Simulation summary

[r²SCAN molecular dynamics] Si(100)-(2×1), with one Br on each dimer atom, recoil ejection of SiBr from the surface, kick along the outward normal to the group SiBr as a whole, which has 3 Si-Si bonds to the surface and whose Si lies 2.10 Å below the highest atom, 1.18 nm² cell at 0 K (remark: not checked against measurements): estimated final outward KE of escaped SiBr following a recoil of 17.36 eV = 7.81 eV